PBE0-D3(BJ)//ωB97X-D3(BJ) run on SiH(NH2) → Si(NH2) + H (gas phase) (remark: not checked against measurements) finished: bond dissociation energy at 0 K = 3.04 eV
DD-RSH-CAM run on monoclinic arsenic telluride, point defect Al_As, Wyckoff position 4i, 6-fold coordinated by Te, average bond length 2.88 Å (remark: a further charge may be stable; this method missed its lab check) finished: only stable charge = 0.00 e